Within LAK ΔSCF on r2SCAN geometries, an O atom (neighbours Zn at 1.95 Å (which has 4 O), Zn at 1.96 Å (4 O), Zn at 1.98 Å (4 O), Zn at 2.04 Å (4 O)) in amorphous ternary oxide containing indium and zinc in a mole ratio of 1 to 5 (defect-free quenched configuration #1) (remark: not checked against measurements; a learned potential made the glass) is found to have an E_B(O 1s) − ⟨E_B(O 1s, defect-free film)⟩ of 0.23 eV.
An added O atom (bonded to 6 Ti at 2.16 to 2.27 Å; 4.3 Å into the electrode from the electrode's outer plane) at O on N's site (4.3 Å into the electrode from the electrode's outer plane) in a stack of monoclinic ZrO₂(010) sandwiched between TiN(001) electrodes with an excess of 5.5 O atoms/nm² was studied in LAK ΔSCF on r2SCAN geometries (remark: atoms' shifts narrowly missed their lab check; one small model of the interface; the shift's zero is unsure by a few tenths of an eV; includes this model's interface dipole), where its O 1s core-level binding-energy shift ΔE_B from the mean peak position 3 to 5.5 Å from the metal in monoclinic ZrO₂(010) with the defect absent equals 0.85 eV.
Within r2SCAN ΔSCF, an O atom (neighbours Ga at 1.84 Å (which has 4 O), Ga at 1.87 Å (4 O), Zn at 1.97 Å (4 O)) in a-InGaZnO₄ cooled at a rate of 3 × 10¹² K/s (defect-free quenched configuration #4) (remark: not checked against measurements; a learned potential made the glass) is found to have an E_B(O 1s) − ⟨E_B(O 1s, defect-free film)⟩ of 0.59 eV.
Within r2SCAN ΔSCF, an O atom (neighbours Zn at 1.94 Å (which has 4 O), Ga at 1.99 Å (5 O), In at 2.19 Å (6 O), In at 2.37 Å (6 O); 1.52 Å from the defect) at an O vacancy (charge +2; the missing O was bonded to 3 In and 1 Zn; nearest metals Zn at 2.1 Å, In at 2.2 Å, In at 2.3 Å, In at 2.3 Å and Ga at 3.4 Å) in amorphous In-Ga-Zn oxide (In:Ga:Zn = 10:1:1) (remark: not checked against measurements; a learned potential made the glass; without the cell's charged background, about 0.2 eV higher per unit of positive charge) is found to have an E_B(O 1s) − ⟨E_B(O 1s, defect-free film)⟩ of 0.34 eV.